Computed values

Crystal	Space group	Case	Functional	Calculated VBM–CBM gap [eV]
CsKH2S2	Pm	+1% biaxial strain in the (100) plane	HSE	4.02